DFT results

Formula & Symmetry & System & Method & Result & experiment \\
\hline
Hf$_3$BO & Pnma & - & DFT-r2SCAN & ΔE$_f$ -1.49 eV per atom & - \\
BaSr$_2$La$_9$Cu$_6$N$_{12}$ & Amm2 & - & DFT-r2SCAN & V/N 17.8 Å³/atom & - \\
MgSe & P6$_3$/mmc & - & HSE06+D3 & theoretical smallest direct gap 3.00 eV; theoretical band-gap energy (incl. SOC) 2.97 eV; volumetric mass density 3.66 g/cc; decomposition energy ΔE$_d$ (compound minus competing phases) 112 meV atom⁻¹ & MgSe (rock salt, Fm-3m): density 4.2 g/cm³; MgSe (zinc blende, F-43m): band gap 4.05 eV (300 K) \\
Nb3Cu & P4/nmm & - & DFT-r2SCAN & bulk elastic modulus 173 GPa & - \\
Li$_{14}$Pt$_5$B$_{10}$C$_{10}$ & P$\bar{3}$m1 & without spin polarization & r²SCAN+D4 & V/N 9.1 Å³/atom & - \\
Na$_2$CaMn$_2$GeV$_2$O$_{12}$ & I4$_1$/acd & - & DFT-r2SCAN & net magnetization 0.00 μB/atom & - \\
TaRe$_2$Rh$_3$ & P2/c & - & DFT-r2SCAN & G-modulus 165 GPa; elastic modulus (E) 422 GPa & - \\
Co$_3$PdPt$_2$ & P4/mmm & - & DFT-r2SCAN & net magnetization 1.22 μB/atom & - \\